Calculated properties

Formula & Symmetry & Case & Theory & Remark & Initial-state Zn 2p binding-energy shift from the perfect crystal (mean over 4 atoms 1.9 Å from the defect's centre) [eV] & Initial-state Zn 2p binding-energy shift from the perfect crystal (one atom 3.2 Å from the defect's centre) [eV] \\
\hline
wurtzite ZnO & P63mc & N on O's site, charge -1 & r²SCAN & such values missed their lab check, which had only other elements & -0.67 & -0.42 \\